First-principles data

ordered Mg₀.₂₅Hg₀.₇₅Te (P-4m2, #115) | r2SCAN | average volume per atom 35.1 Å³ per atom
CoCu₃C₆N₆ (P-31m, #162) | revTPSS (remark: doubtful: it includes the strain energy of another functional's geometry) | formation enthalpy 0.36 eV/atom
ordered ReSi₀.₅Ge₀.₅ (P2₁, #4) | PBEsol | lowest q = 0 optical phonon frequency ν_opt (minus sign if imaginary) 110.6 1/cm
Be₂Si₂P₃As (C2, #5) | LDA | average volume per atom 16.8 Å³ per atom